First-principles data

- orthorhombic MgLa3Al (Cmcm), (001) surface, film thickness 10.9 Å: HSE12 density of states within about 0.2 eV of the Fermi level 0.655 states/eV per atom
- CuAl2O4 spinel, B_Al, 1 of 16 replaced: r²SCAN+D3(BJ)-ATM density of states within about 0.4 eV of the Fermi level 0.141 states/eV per atom, spin polarisation near the Fermi level -92.70 %, net spin moment of the cell 8 μB, largest spin moment on one atom 0.705 μB
- tetragonal Ag2HgGeTe4 (I-4), Co_Ag (site 1 of 2), 1 of 8 replaced: PBEsol (remark: doubtful: the moment doesn't fit the electron count, so bands are partly filled on this k-mesh) net spin moment of the cell 1.852 μB, largest spin moment on one atom 1.367 μB
- tetragonal Hf2SiAsTe2 (P-4m2), two-dimensional (2D) nanosheet, 1-layer-thick film: r²SCAN+D3(BJ) density of states within about 0.2 eV of the Fermi level 0.206 states/eV per atom
- InSiTe3, two-dimensional (2D) nanosheet: HSEsol ionization potential 5.7 eV
- monoclinic AgInZrTe3 (P21/m), (010) surface, film thickness 8.2 Å: PBEsol surface energy 0.4 J/m²
- tetragonal Rh5Ni4 (I4/mmm), (101) surface, film thickness 6.6 Å: HSE06 work function 4.6 eV
- orthorhombic SrPtH4 (Immm), neutral Cu_i, supercell size: 36 atoms: HSE12s (remark: doubtful) net spin moment of the cell 0.000 μB, largest spin moment on one atom 0.000 μB
- monoclinic ScBiS2 (C2/c): vdW-DF-C09 formation energy -1.5 eV per atom
- chalcopyrite ZnSnP2 (I-42d), Hf substituting for Sn, 1 in 8: r2SCAN substitution energy -1.0 eV
- monoclinic Rh3NiB2 (C2/m), (100) surface, film thickness 10.9 Å: HSE06 calculated band gap 0.0 eV
- rhombohedral ordered Cd0.2Hg0.4Zn0.4S (R3m), (11-20) surface, film thickness 6.0 Å: r²SCAN+SOC (remark: doubtful: it includes the strain energy of another functional's geometry) surface energy 0.4 J/m²